r2SCAN+U gives CaCrB3O7 [Cmme] (at 300 K) a lattice thermal conductivity of 10 W/(m K), a k<sub>L</sub> (no isotope scattering) of 10 W/(m K), a lattice thermal conductivity κ<sub>L</sub> for 100 nm grains of 7.0 W/(m K), a thermal diffusivity of the lattice of 3.9 mm²/s, an isochoric volumetric heat capacity of 2.66 MJ/(m³ K) and a C<sub>v</sub>-weighted anharmonic phonon linewidth as % of frequency of 1.3.